crystal; space group; system; method; remark; result; observed
HfNi4Sn; F-43m; -2% biaxial strain in the (001) plane; r2SCAN meta-GGA; -; "density of states within about 0.2 eV of the Fermi level 0.818 states/eV per atom; energy relative to the unstrained cell 9.160 meV/atom; mean in-plane stress, positive in tension -5.494 GPa"; -
HgZn5STe5; P3m1; -; HSEsol; -; computed band gap 0.6 eV; -
GeSc2Se2Te2; Imm2, No. 44; -; GGA-PBEsol; -; volume 25 Å³/atom; -
PbSi5C5Sn; Cm, No. 8; -; MACE-MPA-0 (machine-learned potential); -; volume 15 Å³/atom; -
Mg2CdZn3O6; P3m1, No. 156; +2.4% biaxial (11-20) strain at constant perpendicular cell length; r²SCAN+D4; -; hole mass (harmonic mean over directions) 1.192 m_e; -
Cs3SbAsBr9; P3m1, No. 156; -; PBE+D3(BJ); -; volume 36 Å³/atom; -
hexagonal vanadium diboride; -; -; GGA-PBE; -; "lattice constant a 2.996 Å; lattice constant c 3.029 Å; density 5.116 g/cm³; mean distance to the nearest neighbour 1.920 Å; shortest distance from B to its first shell of neighbours 1.730 Å; longest distance from B to its first shell of neighbours 1.730 Å"; a = 2.998, c = 3.056 Å (C32, V-rich), density = 5.1 g/cm³ (hexagonal, X-ray)
KCuVN2; P-4m2, No. 115; -; GGA-PBEsol; -; net moment 0.2 μB/atom; -
SnSi4; R3m; +2.4% biaxial strain in the (0001) plane, other dimensions held; GFN1-xTB (tight binding); -; "energy relative to the unstrained cell 13.24 meV/atom; mean in-plane stress, positive in tension 3.442 GPa"; -
Mg2Zn3O5; R3m; +0.8% biaxial strain in the (0001) plane; vdW-DF-cx; -; computed band gap 1.3 eV; Zn0.6Mg0.4O (alloy, wurtzite, P63mc): optical gap = 4.35 eV (film, 298 K, direct-gap plot, excitonic edge, barrier layer, optical transmittance)
Cs2SnI6; Fm-3m; -; PET-OMAD-S+D3(BJ) (machine-learned potential); -; lowest optical phonon at the zone centre (negative if imaginary) 14.72 cm⁻¹; -
Ba2CrMnO6; P-3m1, No. 164; (0001) plane strained biaxially by +1%; GGA-PBE; -; "density of states within about 0.2 eV of the Fermi level 0.463 states/eV per atom; spin polarisation near the Fermi level 78.63 %; largest spin moment on one atom 2.235 μB; energy relative to the unstrained cell 1.502 meV/atom; mean in-plane stress, positive in tension 1.892 GPa"; -
Li3RuC4; Immm; on the lattice of Sc3RuC4; r2SCAN meta-GGA; -; density of states within about 0.2 eV of the Fermi level 0.300 states/eV per atom; -
BaCaRu2O6; P4/mmm, No. 123; -; DFT-LDA; doubtful: it includes the strain energy of another functional's geometry; energy of formation -2.2 eV/atom; -
cobalt(II) chloride; -; 2D form, +4% uniaxial strain along the shortest lattice vector, other dimensions fixed; LDA (VWN)+U; -; net moment 1.0 μB/atom; -
Fe2PtNi2; R-3m; on the lattice of Fe2CoNi2; DFT-LDA; -; net moment 1.3 μB/atom; -
Fe3SbO7; R3m, No. 160; -; GGA-PBE; doubtful; computed band gap 0.0 eV; -
BeLa3PS4; P-43m, No. 215; (111) plane strained biaxially by +3.6%; AM05; -; computed band gap 1.5 eV; -
In2Al3P5; Imm2, No. 44; +2% biaxial (100) strain at constant perpendicular cell length; GGA-PBEsol; -; lowest optical phonon at the zone centre (negative if imaginary) 63.70 cm⁻¹; -
GeSi5; Imm2, No. 44; uniaxial strain ∥ [001]: +3%; Tersoff (force field); without LO-TO splitting; top optical phonon 524 cm-1; -
Zr2Ti2NbN5; C2/m, No. 12; (001) plane strained biaxially by -2%; r2SCAN meta-GGA; -; "lattice constant a 10.16 Å; lattice constant b 3.066 Å; lattice constant c 7.785 Å; density 6.945 g/cm³; mean distance to the nearest neighbour 2.145 Å; shortest distance from Ti to its first shell of neighbours 2.089 Å"; -
Ti5MoIr6; Pm, No. 6; (010) plane strained biaxially by -1.5%; PET-OMAD-S (machine-learned potential); -; "energy relative to the unstrained cell 7.423 meV/atom; mean in-plane stress, positive in tension -5.609 GPa"; -
HfZrO4; I41/a; +1% uniaxial strain along [001]; SevenNet-l3i5 (machine-learned potential); -; volume 12 Å³/atom; -
Tl3AlGa2S3Se3; Cm, No. 8; -; HSE06 hybrid DFT; -; computed smallest direct gap 0.931 eV; -